Compound & System & Functional & Remark & Quadrupole coupling C_Q of ¹⁷O [MHz] & Field-gradient asymmetry η \\
\hline
amorphous InGaZnO$_{4}$ with a low mass density of 5.24 g cm⁻³ & O atom (bonded to 1 Ga and 2 Zn at 1.82 to 1.94 Å), quenched sample no. 7, free of defects & r2SCAN & such values missed their lab check; a learned potential made the glass & 4.37 & 0.66 \\